First-principles data

* Mn5CrO8 (C2/m), at 300 K: r2SCAN+U frequency ω at which the normalized cumulative κL of 100 nm grains reaches 50% 93 cm-1, frequency ω at which the normalized cumulative κL of 100 nm grains reaches 90% 264 cm-1